Simulation summary

Task: estimate the r2SCAN+rVV10 result for KBaCdPTe [Cmc21].
Answer: bulk elastic modulus 25 GPa

Task: estimate the r2SCAN+rVV10 result for Al3SbP2 [I-4m2].
Answer: total magnetic moment per atom 0.00 Bohr magnetons per atom

Task: estimate the r2SCAN+U+rVV10 result for Cu2Ga4O7 [C2/m, no. 12].
Answer: formation energy from the elements -1.80 eV per atom

Task: estimate the r²SCAN result for the (001) surface of La3Fe2Sb6 [P21/m].
Answer: work function Φ 4.71 eV